According to r²SCAN, a substitutional Au impurity at the Pt site ($\mathrm{Au_{Pt}}$) (site 2 of 3) in V$_4$MoPt$_5$ in P4/mmm (20% Au substitution) has a density of electronic states g(E) within roughly 0.4 eV on either side of the Fermi level of 0.792 states/eV per atom.
According to r²SCAN, ZrMoSi4C6 in Pmm2 has an a-axis length of 3.160 angstrom, a b of 3.183 angstrom and a c of 13.94 angstrom.
At the r²SCAN level, La$_2$PtPd$_5$ in Pbam shows an a-axis length of 5.943 angstrom, a b of 11.89 angstrom and a c of 4.206 angstrom.
At the HSE06 level, the (100) surface plane of MgCuZn$_2$Se$_4$ in I$\bar{4}$2m (t$_{film}$ = 11.2 Å) shows a calculated energy band gap of 2.1 eV.
According to r²SCAN+rVV10, the (111) surface plane of MnIr$_3$ in Pm$\bar{3}$m (t$_{film}$ = 8.7 Å) has a net magnetization of 0.8 μ_B/atom.
At the WC level, a substitutional O impurity at the F site ($\mathrm{O_{F}}$) (next to 1 Co and 2 Mg) in MgCoF$_4$ in Cmmm (+1% equibiaxial strain parallel to (001), a {001} plane of the underlying tetragonal lattice, O doping level 12.5%) shows a net spin magnetic moment per cell of 7 μB and a highest spin magnetic moment among all atomic sites of 2.875 μB.
At the r²SCAN level, a substitutional Ir impurity at the Ag site ($\mathrm{Ir_{Ag}}$) in Ag$_2$CO$_3$ in P2$_1$/m (6.25% Ir substitution) shows an a-axis length of 3.189 angstrom, a b of 9.666 angstrom, a c of 4.937 angstrom, an avg. dopant–NN distance (3 neighbors) of 2.078 angstrom and a change in average atomic volume of 0.681 %.
At the BEEF-vdW level, neutral Pt on the Ir site ($\mathrm{Pt_{Ir}}$) in Ir$_2$RhPt in P4/mmm (32-atom supercell, elemental reference states) (remark: doubtful: it includes the strain energy of another functional's geometry) shows a defect formation energy of 0.0 eV.
According to r²SCAN+D3(BJ)-ATM, Ge substituting for Ga (site 2 of 4) in Ga8PAs7 in R3 (1 in 16) (remark: doubtful) has a net spin magnetic moment per cell of 0.926 μB.
According to PBEsol, neutral Se on the Sn site ($\mathrm{Se_{Sn}}$) in a sheet of Sn$_2$TeSe$_6$ (supercell size: 27 atoms) has an electron affinity of 5.0 eV.
At the optB88-vdW level, a substitutional P impurity at the O site ($\mathrm{P_{O}}$) (next to 4 La) in La$_2$Zr$_2$O$_7$ in Fd$\bar{3}$m (site fraction 1/28) shows a net spin magnetic moment per cell of 1 μB and a highest spin magnetic moment among all atomic sites of 0.535 μB.
At the SCAN+rVV10 level, Zr$_3$Pt$_4$Si$_4$ in Immm shows a ΔH$_f$ of -1.2 eV/atom.
According to r²SCAN+SOC, a neutral Al vacancy ($\mathrm{V_{Al}}$) (next to 4 Al, 2 Ir and 8 Sc) in Sc$_4$IrAl$_3$ in Pmmm (32-atom supercell, elemental reference states) has a defect formation energy of 1.3 eV.
At the LDA level, the (110) surface plane of FePt$_2$Zn in P4/mmm (t$_{film}$ = 9.8 Å) shows a work function φ of 5.2 eV.
According to HISS, the (001) surface plane of α-AgVO$_3$ (t$_{film}$ = 5.3 Å) has an electron affinity of 4.7 eV.
At the SevenNet-0 (machine-learned potential) level, Cs2PtF4Cl2 in I4/mmm shows an elastic stiffness constant C$_{44}$ of 2.91 GPa, a polycrystalline Poisson's ratio ν (Hill average) of 0.340, an aggregate compressional wave velocity V$_P$ of 1.979 km/s, a transverse elastic wave velocity in the polycrystal of 0.974 km/s and a Θ$_D$ (elastic) of 112.5 K.
At the HISS level, NiAu$_2$ in C2/m shows a density of electronic states g(E) within roughly 0.2 eV on either side of the Fermi level of 0.229 states/eV per atom, a spin polarisation in the vicinity of the Fermi level of -8.45 % and a highest spin magnetic moment among all atomic sites of 0.960 μB.
According to BLYP, Nb2WMo4 in R3m has a density of electronic states g(E) within roughly 0.4 eV on either side of the Fermi level of 0.547 states/eV per atom.
According to SevenNet-0 (machine-learned potential), SrAu3Sn3 in Pmmn (remark: doubtful: it relaxed to a cell whose proportions differ from the given one's by over 8%) has a shear modulus (VRH average) of 9.65 GPa, a polycrystalline Young's modulus (Hill) of 27.38 GPa, a polycrystalline Poisson's ratio ν (Hill average) of 0.418, an aggregate compressional wave velocity V$_P$ of 2.652 km/s, a transverse elastic wave velocity in the polycrystal of 0.995 km/s and a Θ$_D$ (elastic) of 114.7 K.
According to r²SCAN, HAlTeO5 in C2/c has a ΔH$_f$ of -1.7 eV/atom.
According to PBEsol, CaAu$_{10}$Ag$_2$ in P$\bar{1}$ (remark: doubtful) has a density of electronic states g(E) within roughly 0.4 eV on either side of the Fermi level of 0.257 states/eV per atom.
At the MACE-MPA-0 (machine-learned potential) level, neutral vanadium on the Mo site in VMoMn$_4$ in F$\bar{4}$3m (24-atom supercell, elemental reference states) shows a defect formation energy of -0.1 eV.
According to r²SCAN, Ga$_6$AlAsSb$_6$ in R3m has a density of electronic states g(E) within roughly 0.4 eV on either side of the Fermi level of 0.041 states/eV per atom.
At the PBEsol level, the (100) surface of AuCu2NiSn2 in C2/m (13.0 Å film) shows a density of electronic states g(E) within roughly 0.2 eV on either side of the Fermi level of 0.413 states/eV per atom.